- CsRu2Sc3Sn (I4/mmm, #139): DFT (PBEsol) formation energy from the elements -0.43 eV/atom
- HfN2Zn (R-3m, #166): r2SCAN meta-GGA formation energy from the elements -1.07 eV/atom
- Hf3PdSb7 (Pnma, #62): r2SCAN meta-GGA formation energy from the elements -0.47 eV/atom
- Ba2O13Ti6 (C2/m, #12): r2SCAN+U+rVV10 formation energy from the elements -3.35 eV/atom
- AlAsS4Zn4 (Cmc21, #36): r2SCAN meta-GGA formation energy from the elements -0.89 eV/atom
- FeInRh2 (Fm-3m, #225): r2SCAN meta-GGA formation energy from the elements -0.36 eV/atom
- HgIn2Te2 (P21/m, #11): r2SCAN+rVV10 formation energy from the elements -0.27 eV/atom
- Ba2NNb2O5 (I4/mmm, #139): r2SCAN meta-GGA formation energy from the elements -2.85 eV/atom
- Nb7S12F (Cm): r2SCAN+rVV10 formation energy from the elements -1.40 eV/atom
- AsLiSr (Pnma, #62): r2SCANh formation energy from the elements -1.23 eV/atom
- BaCu2O4 (I41/a, #88): HSE06 hybrid DFT formation energy from the elements -1.15 eV/atom
- MoNb2O10Ti (P2/m, #10): rev-vdW-DF2 formation energy from the elements -2.63 eV/atom
- AlTiGeO4(AsO4) (P31): HSE06 hybrid DFT formation energy from the elements -2.22 eV/atom
- O2Sn (Fd-3m, #227): r2SCAN meta-GGA formation energy from the elements -1.60 eV/atom; vs measured: O2Sn (tetragonal, P42/mnm): formation enthalpy -580.7 kJ/mol (298 K)
- La2O4S5ThZn4 (P-4m2, #115): r2SCAN meta-GGA formation energy from the elements -2.34 eV/atom
- Ta2WO3 (P4/mmm): r2SCAN meta-GGA formation energy from the elements -1.83 eV/atom
- AlCaLaN4Si (P21, #4): HSE06 hybrid DFT formation energy from the elements -1.29 eV/atom
- B9C2N9 (P-6m2): r2SCAN+rVV10 formation energy from the elements -1.27 eV/atom
- Ba2Ca3N6Si2 (C2/m, #12): r2SCAN meta-GGA formation energy from the elements -1.18 eV/atom
- Te20O41 (P1): r2SCAN meta-GGA formation energy from the elements -1.03 eV/atom
- Mg12Zn3GeSe16 (I-43m): HSEsol formation energy from the elements -1.19 eV/atom
- InLa3O6 (Cmc21, #36): r2SCAN meta-GGA formation energy from the elements -3.21 eV/atom
- As3BN (P-3, #147): r2SCAN meta-GGA formation energy from the elements -0.53 eV/atom
- Bi3IrSi4Te12 (R3): r2SCAN+rVV10 formation energy from the elements -0.19 eV/atom